Calculated properties

r2SCAN-D4//ωB97X-D3(BJ) predicts that the gas-phase dissociation MoCl4(OMe) → MoCl3(OMe) + Cl (remark: not checked against measurements) has a bond dissociation energy at 0 K of 2.61 eV.
B2GP-PLYP-D3(BJ)//ωB97X-D3(BJ) predicts that cleavage of the AlI–H bond in gas-phase AlHI (remark: not checked against measurements) has a bond dissociation energy at 0 K of 1.51 eV.
PBE0-D3(BJ)//ωB97X-D3(BJ) gives the gas-phase dissociation InMe(NHMe) → In(NHMe) + CH3 (remark: not checked against measurements) a bond dissociation energy at 0 K of 0.84 eV.
ωB97M-V//ωB97X-D3(BJ) predicts that the gas-phase dissociation AsH2(OtBu) → AsH(OtBu) + H (remark: not checked against measurements) has a bond dissociation energy at 0 K of 2.88 eV.
r2SCAN-D4//ωB97X-D3(BJ) gives the gas-phase dissociation iPrOH → (CH3)2COH + H (parent molecule: isopropanol) (remark: not checked against measurements) a bond dissociation energy at 0 K of 3.69 eV.
ωB97M-V//ωB97X-D3(BJ) predicts that cleavage of the WF4(NCO)–F bond in gas-phase WF5(NCO) (remark: not checked against measurements) has a bond dissociation energy at 0 K of 4.68 eV.
ωB97M-V//ωB97X-D3(BJ) predicts that the gas-phase dissociation thiophene → C4H3S (SMILES [c]1ccsc1) + H (remark: not checked against measurements) has a bond dissociation energy at 0 K of 4.97 eV.
CCSD(T)//ωB97X-D3(BJ) predicts that the gas-phase dissociation VO2F → VO2 + F (remark: not checked against measurements; some of this molecule's thresholds have a large triples correction) has a bond dissociation energy at 0 K of 5.94 eV.
CCSD(T)//ωB97X-D3(BJ) gives the gas-phase dissociation HfCl2(NMe2) → HfCl2 + NMe2 (remark: not checked against measurements; spin-contaminated) a bond dissociation energy at 0 K of 4.10 eV.
PBE0-D3(BJ)//ωB97X-D3(BJ) gives the gas-phase dissociation Zr(MeCp)Me → Zr(MeCp) + CH3 (remark: not checked against measurements; a ground state's spin is unsure) a bond dissociation energy at 0 K of 2.95 eV.
r2SCAN-D4//ωB97X-D3(BJ) gives cleavage of the BrF3–F bond in gas-phase BrF4 (remark: not checked against measurements) a bond dissociation energy at 0 K of 1.61 eV.
r2SCAN-D4//ωB97X-D3(BJ) gives cleavage of the CHI–F bond in gas-phase CHFI (remark: not checked against measurements; a ground state's spin is unsure) a bond dissociation energy at 0 K of 5.12 eV.
CCSD(T)//ωB97X-D3(BJ) gives the gas-phase dissociation PCl2(NEtMe) → PCl2 + NEtMe (remark: not checked against measurements) a bond dissociation energy at 0 K of 3.15 eV.
CCSD(T)//ωB97X-D3(BJ) predicts that the gas-phase dissociation MoCl(CO)2 → Mo(CO)2 + Cl (remark: not checked against measurements; a ground state's spin is unsure) has a bond dissociation energy at 0 K of 4.30 eV.
PBE0-D3(BJ)//ωB97X-D3(BJ) gives the gas-phase dissociation BuPO3H2 → nBu + PO(OH)2 (parent molecule: butylphosphonic acid) (remark: not checked against measurements) a bond dissociation energy at 0 K of 3.77 eV.
B2GP-PLYP-D3(BJ)//ωB97X-D3(BJ) predicts that the gas-phase dissociation Ru(CO)4(thf) → Ru(CO)3(thf) + CO (thf: tetrahydrofuran) (remark: not checked against measurements) has a bond dissociation energy at 0 K of 1.08 eV.
r2SCAN-D4//ωB97X-D3(BJ) predicts that the gas-phase dissociation iPr-amd → (CH3)2CHNC(CH3)NC(CH3)2 + H (parent molecule: the neutral radical of the N,N'-diisopropylacetamidinato ligand) (remark: not checked against measurements) has a bond dissociation energy at 0 K of 1.46 eV.
CCSD(T)//ωB97X-D3(BJ) predicts that the gas-phase dissociation TeH(OSiMe3) → TeH + OSiMe3 (remark: not checked against measurements) has a bond dissociation energy at 0 K of 2.73 eV.
r2SCAN-D4//ωB97X-D3(BJ) gives cleavage of the ReOF4–F bond in gas-phase ReOF5 (remark: not checked against measurements) a bond dissociation energy at 0 K of 3.23 eV.
r2SCAN-D4//ωB97X-D3(BJ) predicts that the reaction Ir(PF3)4(g) → Ir(PF3)3(g) + PF3(g) (remark: not checked against measurements) has a bond dissociation energy at 0 K of 1.90 eV.
ωB97M-V//ωB97X-D3(BJ) predicts that the gas-phase dissociation GeH(NMe2)2 → Ge(NMe2)2 + H (remark: not checked against measurements) has a bond dissociation energy at 0 K of 1.27 eV.
r2SCAN-D4//ωB97X-D3(BJ) gives the gas-phase dissociation Nb(NtBu)(NEt2) → Nb(NEt2) + NtBu (remark: not checked against measurements; a ground state's spin is unsure) a bond dissociation energy at 0 K of 4.95 eV.
B2GP-PLYP-D3(BJ)//ωB97X-D3(BJ) gives the unimolecular gas-phase decomposition of Rh(PH3) to Rh + PH3 (remark: not checked against measurements; a ground state's spin is unsure; an atom's spin-orbit lowering may be too small) a bond dissociation energy at 0 K of 2.01 eV.
ωB97M-V//ωB97X-D3(BJ) predicts that the gas-phase dissociation SnMe(vinyl) → SnMe + C2H3 (remark: not checked against measurements) has a bond dissociation energy at 0 K of 2.78 eV.